DFT results

crystal  system  method  r(Ge-Cl) at the TS, bond formed [angstrom]  r(Si-H) at the TS, bond formed [angstrom]  interatomic Cl-H distance in the activated complex (bond cleaved by the reaction) [angstrom]  interatomic Ge-Si distance in the activated complex (bond cleaved by the reaction) [angstrom]  lower bound on ν‡, the imaginary frequency at the saddle point [cm^-1]
Cl-terminated Si(100)-(2×1), one Cl per dimer atom  etch step (*Si)2(*SiCl)GeCl + HCl(g) → (*Si)2GeCl2 + *SiHCl (HCl breaking the Ge-Si dimer bond; Ge in place of the reacting Si atom), 1.18 nm² supercell  r²SCAN+rVV10  2.61  1.84  1.52  2.94  853